First-principles data

[MS-B86bl] Mg2O6ScV (space group R3, #146), neutral Vac_Sc, calculated in a cell of 40 atoms: calculated largest energy gap near the Fermi level = 1.063 eV, calculated occupied-unoccupied gap = 1.063 eV
[PBEsol0] Cs2F7Pa (space group C2/c, #15), neutral Li_i, calculated in a cell of 40 atoms: calculated largest energy gap near the Fermi level = 5.779 eV, calculated occupied-unoccupied gap = 0.800 eV, M_tot per cell = 1 Bohr magnetons, largest local magnetic moment (spin contribution) = 0.483 Bohr magnetons
[HSE] Rb2Li2ZrTe4 (space group C2), neutral Li-on-Zr antisite, 36-atom cell: calculated largest energy gap near the Fermi level = 1.658 eV, calculated occupied-unoccupied gap = 0.000 eV, M_tot per cell = 1 Bohr magnetons, largest local magnetic moment (spin contribution) = 0.176 Bohr magnetons
[HSE] Cs3MnO3 (space group P1, #1), neutral V_Cs (5-fold site), calculated in a cell of 28 atoms: calculated largest energy gap near the Fermi level = 2.402 eV, calculated occupied-unoccupied gap = 2.402 eV, M_tot per cell = 1 Bohr magnetons, largest local magnetic moment (spin contribution) = 3.306 Bohr magnetons